First-principles data

hexagonal ScAgSi [P-6m2] by hybrid DFT (HSE06) => elastic constant C13 67.50 GPa, elastic constant C33 119.5 GPa, elastic constant C44 65.31 GPa, Poisson's ratio (Hill average) 0.261, longitudinal speed of sound in a polycrystal 5.663 km/s, transverse speed of sound in a polycrystal 3.220 km/s
rhombohedral NaZnSeH [R-3m] by DFT-PBEsol => elastic constant C13 20.45 GPa, elastic constant C33 40.70 GPa, elastic constant C44 20.00 GPa, Poisson's ratio (Hill average) 0.251, longitudinal speed of sound in a polycrystal 4.018 km/s, transverse speed of sound in a polycrystal 2.317 km/s
ScAuO2 [R-3m] by DFT-PBEsol => elastic constant C13 118.6 GPa, elastic constant C33 387.2 GPa, elastic constant C44 19.10 GPa, Poisson's ratio (Hill average) 0.366, longitudinal speed of sound in a polycrystal 4.992 km/s, transverse speed of sound in a polycrystal 2.292 km/s
tetragonal ordered GaP0.2As0.8 [I-4m2] by DFT-PBEsol => elastic constant C13 51.28 GPa, elastic constant C33 113.9 GPa, elastic constant C44 56.92 GPa, Poisson's ratio (Hill average) 0.242, Vickers hardness (empirical estimate) 6.802 GPa, longitudinal speed of sound in a polycrystal 5.093 km/s
tetragonal ordered Mg0.5Hg0.25Zn0.25Se [P-4m2] by DFT-PBEsol => elastic constant C13 45.33 GPa, elastic constant C33 64.77 GPa, elastic constant C44 22.90 GPa, Poisson's ratio (Hill average) 0.355, longitudinal speed of sound in a polycrystal 3.828 km/s, transverse speed of sound in a polycrystal 1.815 km/s
trigonal ordered Ga0.5Al0.5Se0.5S0.5 [P3m1] by PBEsol+D3(BJ) => elastic constant C13 17.45 GPa, elastic constant C33 42.85 GPa, elastic constant C44 13.46 GPa, Poisson's ratio (Hill average) 0.260
trigonal SrAg2S2 [P-3m1] by DFT-PBEsol => elastic constant C13 44.80 GPa, elastic constant C33 102.7 GPa, elastic constant C44 22.46 GPa, Poisson's ratio (Hill average) 0.323, longitudinal speed of sound in a polycrystal 4.205 km/s, transverse speed of sound in a polycrystal 2.151 km/s
tetragonal TiCuAl2 [P4/mmm] by DFT-PBEsol => elastic constant C13 90.18 GPa, elastic constant C33 188.0 GPa, elastic constant C44 102.8 GPa, Poisson's ratio (Hill average) 0.236, longitudinal speed of sound in a polycrystal 6.964 km/s, transverse speed of sound in a polycrystal 4.094 km/s
tetragonal SnMoO4 [I41md] by DFT-PBEsol (remark: not the ground state) => elastic constant C13 162.0 GPa, elastic constant C33 430.6 GPa, elastic constant C44 95.49 GPa, largest spin moment on one atom 1.152 μB, Poisson's ratio (Hill average) 0.317, longitudinal speed of sound in a polycrystal 7.167 km/s
tetragonal FeCuZn6 [P4/mmm] by DFT-PBEsol (remark: not the ground state) => elastic constant C13 110.9 GPa, elastic constant C33 160.4 GPa, elastic constant C44 66.19 GPa, largest spin moment on one atom 1.884 μB, Poisson's ratio (Hill average) 0.339, longitudinal speed of sound in a polycrystal 4.684 km/s
trigonal ordered AlP0.75As0.25 [P3m1] by PBEsol+D3(BJ) => elastic constant C13 47.33 GPa, elastic constant C33 170.6 GPa, elastic constant C44 33.70 GPa, Poisson's ratio (Hill average) 0.293, Vickers hardness (empirical estimate) 6.346 GPa, longitudinal speed of sound in a polycrystal 7.171 km/s
BeTlAlSe4 [I-4] by BEEF-vdW => elastic constant C13 29.25 GPa, elastic constant C33 55.45 GPa, elastic constant C44 30.35 GPa, Poisson's ratio (Hill average) 0.253, longitudinal speed of sound in a polycrystal 3.569 km/s, transverse speed of sound in a polycrystal 2.052 km/s
TiWGe [I4mm] by hybrid DFT (HSE06) => elastic constant C13 122.0 GPa, elastic constant C33 412.0 GPa, elastic constant C44 105.9 GPa, Poisson's ratio (Hill average) 0.265, longitudinal speed of sound in a polycrystal 5.695 km/s, transverse speed of sound in a polycrystal 3.221 km/s
Ru2NiGa [P4/mmm] by hybrid DFT (HSE06) => elastic constant C13 216.1 GPa, elastic constant C33 355.1 GPa, elastic constant C44 186.0 GPa, Poisson's ratio (Hill average) 0.283, longitudinal speed of sound in a polycrystal 6.315 km/s, transverse speed of sound in a polycrystal 3.471 km/s
rhombohedral BaBi2S4 [R-3m] by rVV10 => elastic constant C13 26.82 GPa, elastic constant C33 47.61 GPa, elastic constant C44 24.74 GPa, Poisson's ratio (Hill average) 0.271
tetragonal Ba2MgO2I2 [I4/mmm] by DFT-PBEsol => elastic constant C13 12.02 GPa, elastic constant C33 14.56 GPa, elastic constant C44 12.24 GPa, Poisson's ratio (Hill average) 0.194, longitudinal speed of sound in a polycrystal 2.994 km/s, transverse speed of sound in a polycrystal 1.845 km/s